Calculated properties

amorphous InGaZnO4 (cooled at 3 K/ps), O atom (bonded to 3 In; 3.30 Å from the defect) at interstitial H (charge +1; as a hydroxyl; nearest metals Ga at 2.5 Å, Ga at 2.5 Å, In at 2.7 Å, In at 2.7 Å and In at 3.0 Å) by DFT-r2SCAN (remark: such values missed their lab check; a learned potential made the glass) => ¹⁷O C_Q 4.75 MHz, η_Q 0.47